DFT results

When the (001) face of BaB2C2 in No. 127 is calculated with r²SCAN, the work function φ is 1.7 eV.
We ran r2SCAN+rVV10 on the (001) face of ZnInSb2Se4S2 in No. 11 and found that its work function φ is 5.7 eV.
We ran r²SCAN on the (112) face of intermetallic TiV2Tc2 in No. 139 and found that its work function φ is 4.1 eV.
When the (110) surface of NbIrSi in F-43m is calculated with r²SCAN, the work function φ is 4.2 eV.
We ran r²SCAN on the (101) face of intermetallic MnGa4Al in No. 140 and found that its work function φ is 4.0 eV.
We ran r²SCAN on the (310) surface of Y2Co3Al9 in Cmcm (no spin) and found that its work function φ is 3.4 eV.
When the (111) surface of AuRuTe4 in P2/m is calculated with r2SCAN+rVV10, the work function φ is 5.0 eV.
When the (001) surface of ZrIn26 in I4/mmm is calculated with GGA-PBEsol, the work function φ is 4.0 eV.
When the (001) surface of Sc2NiGe6 in Cmce (no spin) is calculated with r2SCAN+rVV10, the work function φ is 4.9 eV.
We ran r2SCAN+rVV10 on the (01-13) face of Ge4Te5 in No. 164 and found that its work function φ is 4.6 eV.
When the (011) surface of BaCuSi in Immm is calculated with r²SCAN, the work function φ is 2.1 eV.
When the (100) surface of Sc2GaSi2 in P4/mbm is calculated with r²SCAN, the work function φ is 4.2 eV.